Crystal	Space group	Case	Method	Result	observed
C$_{3}$Sc$_{4}$	I-43d	T = 600 K	r²SCAN	lattice contribution to the thermal conductivity 5.3 W m⁻¹ K⁻¹; isotopically pure κ$_{ph}$ 5.4 W m⁻¹ K⁻¹; lattice thermal conductivity including grain-boundary scattering (100 nm grains) 4.6 W m⁻¹ K⁻¹; lattice thermal diffusivity α$_{L}$ 1.8 mm²/s; C$_{V}$ 2.91 MJ/(m³ K); anharmonic linewidth/frequency (heat-capacity-weighted, %) 2.4	-
Br$_{2}$Ca$_{2}$CuO$_{2}$	I4/mmm	T = 300 K	r2SCAN+rVV10	lattice contribution to the thermal conductivity 3.2 W m⁻¹ K⁻¹; isotopically pure κ$_{ph}$ 3.2 W m⁻¹ K⁻¹; lattice thermal conductivity including grain-boundary scattering (100 nm grains) 2.6 W m⁻¹ K⁻¹; lattice thermal diffusivity α$_{L}$ 1.6 mm²/s; C$_{V}$ 2.03 MJ/(m³ K); anharmonic linewidth/frequency (heat-capacity-weighted, %) 4.6	-
Nb$_{2}$PRbS$_{10}$	Pc	T = 300 K	r²SCAN	lattice contribution to the thermal conductivity 0.53 W m⁻¹ K⁻¹; isotopically pure κ$_{ph}$ 0.54 W m⁻¹ K⁻¹; lattice thermal conductivity including grain-boundary scattering (100 nm grains) 0.50 W m⁻¹ K⁻¹; lattice thermal diffusivity α$_{L}$ 0.37 mm²/s; C$_{V}$ 1.43 MJ/(m³ K); anharmonic linewidth/frequency (heat-capacity-weighted, %) 3.8	-
Ca$_{3}$MoO$_{6}$	P2$_{1}$/c	T = 300 K	r²SCAN	lattice thermal conductivity κ$_{L}$ in the a direction 2.1 W m⁻¹ K⁻¹; b-direction phonon thermal conductivity k$_{ph}$ 2.4 W m⁻¹ K⁻¹; LTC along the c-axis 2.2 W m⁻¹ K⁻¹	-
NV	I4$_{1}$md	T = 300 K	r²SCAN	lattice contribution to the thermal conductivity 130 W m⁻¹ K⁻¹; isotopically pure κ$_{ph}$ 130 W m⁻¹ K⁻¹; lattice thermal conductivity including grain-boundary scattering (100 nm grains) 61 W m⁻¹ K⁻¹; lattice thermal diffusivity α$_{L}$ 40 mm²/s; C$_{V}$ 3.22 MJ/(m³ K); anharmonic linewidth/frequency (heat-capacity-weighted, %) 0.17	NV (Fm-3m): thermal conductivity 11.3 W/(m K) (293 K, zero porosity)
HgZnTe2	Pna21	at 300 K	r2SCAN+rVV10	lattice contribution to the thermal conductivity 0.83 W m⁻¹ K⁻¹; isotopically pure κ$_{ph}$ 0.84 W m⁻¹ K⁻¹; lattice thermal conductivity including grain-boundary scattering (100 nm grains) 0.57 W m⁻¹ K⁻¹; lattice thermal diffusivity α$_{L}$ 0.65 mm²/s; C$_{V}$ 1.29 MJ/(m³ K); anharmonic linewidth/frequency (heat-capacity-weighted, %) 4.3	-
AsSbSnZn	Cc	T = 300 K	r2SCAN+rVV10	lattice thermal conductivity κ$_{L}$ in the a direction 12 W m⁻¹ K⁻¹; b-direction phonon thermal conductivity k$_{ph}$ 11 W m⁻¹ K⁻¹; LTC along the c-axis 12 W m⁻¹ K⁻¹	-
orthorhombic As$_{2}$Ni$_{3}$O$_{8}$	-	T = 600 K	r2SCAN+U	lattice contribution to the thermal conductivity 7.0 W m⁻¹ K⁻¹; isotopically pure κ$_{ph}$ 7.0 W m⁻¹ K⁻¹; lattice thermal conductivity including grain-boundary scattering (100 nm grains) 4.9 W m⁻¹ K⁻¹; lattice thermal diffusivity α$_{L}$ 2.0 mm²/s; C$_{V}$ 3.59 MJ/(m³ K); anharmonic linewidth/frequency (heat-capacity-weighted, %) 3.0	-